First-principles data

AlSbP2Br2 (P2/m) was studied in LAK, where its N(E) within ~0.2 eV of E_F equals 0.200 states/eV per atom.